With HSE06 ΔSCF on r²SCAN+rVV10 geometries, we obtain for a Cl atom (bonded to Al) of intact adsorbed AlCl3 on bare Si(100), with buckled dimers (p(2×2)) (coverage 0.85 per nm²) (remark: its lab check passed, but had no case like this) a Cl 2p3/2 BE (vs. E_vac of the adsorbate-free surface, one-point calibration to experiment) of 204.48 eV.
With RPBE, we obtain for gold at the coincidence-lattice interface of copper (111) with the (0001) face of β-phase Si₃N₄ (0.50 nm² of interface per solute atom, surface cell ratio 9:1, relative rotation 0°, residual Si₃N₄ strain -0.3% / -0.3%) (remark: the same calculation in r2SCAN missed its lab check; an idealized interface, with no sites tried inside the Si3N4; the conductor would break within itself first; the fracture surfaces are metastable; includes a transfer of charge that parted faces wouldn't have) a Rice-Wang change in work of separation per solute atom, solute on the Si₃N₄ fracture surface (negative if embrittling) of 0.82 eV.
Calculations on a Ga atom (neighbours O at 1.84, 1.84 and 1.90 Å; H at 1.58 Å; nearest metal In at 3.00 Å; 1.58 Å from the defect) at an O vacancy holding one H (charge -1; as H on metal; the missing O was bonded to 2 In and 1 Ga; nearest metals In at 1.4 Å, In at 1.8 Å, Ga at 2.3 Å, Zn at 3.4 Å and Zn at 3.4 Å) in amorphous In-Ga-Zn-O (In:Ga:Zn = 1:3:2) with LAK on r²SCAN geometries (remark: such values missed their lab check; a learned potential made the glass; metals trap two of the electrons, and in HSE06 such forms are almost never as stable as charge +1) yield a quadrupole interaction constant C_Q of the ⁷¹Ga nucleus of -16.1 MHz and an asymmetry parameter of the nuclear quadrupole interaction of 0.85.
With PBEsol + Boltzmann transport with a constant mean free path, we obtain for LuCu₂Si₂ [#139] (cell and coordinates from the r²SCAN meta-GGA) (remark: the same calculation in r2SCAN missed its lab check) an apparent carrier concentration from the magnitude of the mean Hall coefficient at 295 K of 1.87 ×10²² cm⁻³ and a μH(295 K) per nm of mean free path of 1.96 cm² V⁻¹ s⁻¹.
Calculations on bond scission in a free HfCl₃(OSiH₃) molecule to form HfCl₃ and SiH₃O with ωB97M-V//ωB97X-D3(BJ) (remark: not checked against measurements) yield a D_0 of 6.08 eV.
With rev-vdW-DF2//r²SCAN+rVV10, we obtain for the removal of one surface atom as Cu(g) on H-adsorbed Cu(111) (θ = 1.5 H/nm², initially adsorbate-free surface) (surface unit cell of 0.66 nm²) (remark: not checked against measurements; an upper bound) a minimum removal energy over the sites sampled, any ligands coming from the surface of 4.32 eV.
With r²SCAN+rVV10, we obtain for the Pt(111)/w-Al₀.₆₇Sc₀.₃₃N(0001)/Pt(111) capacitor in short circuit (8 cation planes thick, ordered alloy with zigzag chains of the rarer cation, fcc Pt strained to fit the film, abrupt single-domain model, with 1/3 N removed for each outermost cation at its top interface, polarized toward the top interface, at the interface that the polarization points away from) (remark: not checked against measurements) a distance between the film's outermost cation plane and the first electrode plane of 2.55 Å, an intralayer buckling of the electrode's 1st layer of 0.41 Å, a Bader charge per unit area of the electrode half nearer the interface of 0.39 e/nm², an avg. Bader charge, outermost film N of -1.84 e and a Δz_max of the film's N beyond its outermost cations of 0.47 Å.
With ωB97M-V//ωB97X-D3(BJ), we obtain for the gas-phase dissociation MeN=CH2 → CH2NCH2 + H (parent molecule: N-methylmethanimine) (remark: not checked against measurements) a D_0 of 3.72 eV.